Calculated properties

compound & space group & method & net spin moment [Bohr magnetons per atom] \\
\hline
CaNiF6 & R-3 & r2SCAN+U+rVV10 & 0.0 \\
Ca4Zn2N & I41/amd & r²SCAN & 0.0 \\